Simulation summary

[r²SCAN] InAl4N2As3 (I-4m2): cell volume per atom = 17.7 Å³/atom
[GGA-PBEsol] CuLu₃O₆ (No. 2), +1.5% axial strain in the [010] direction: electron effective mass m* = 1.83 m₀
[LDA] Nb3Ru5Cu4 (Pmmm): density of electronic states g(E) within roughly 0.4 eV on either side of the Fermi level = 0.676 states/eV per atom
[GGA-PBEsol] AgBiFLa (No. 129): heat of formation = -1.67 eV atom⁻¹
[GGA-PBEsol] tetragonal NbO₄Y (No. 88), at 2 GPa: computed band-gap energy = 3.83 eV [measured: NbO4Y (C2/c) at ambient pressure: band gap = 4.1 eV]
[rev-vdW-DF2] ordered AlGaS₀.₅Se₂.₅ (No. 164): density of electronic states g(E) within roughly 0.2 eV on either side of the Fermi level = 0.176 states/eV per atom
[GGA-PBEsol] Ti5Au (P4/mmm): lowest q = 0 optical phonon frequency ν_opt (minus sign if imaginary) = 79.41 cm^-1
[BEEF-vdW] LaPt2Ga (P63/mmc): heat of formation = -0.98 eV atom⁻¹